First-principles data

Crystal; System; Functional; d_NN(As–Sb) at q = -1 [angstrom]; Arsenic displacement from the lattice site in the -1 charge state [angstrom]
rhombohedral Sb₂Te₃; arsenic-for-tellurium substitution (As_Te), on the 6c site with 3 Sb neighbours at a mean 3.00 Å; DD-RSH-CAM; 2.73; 0.05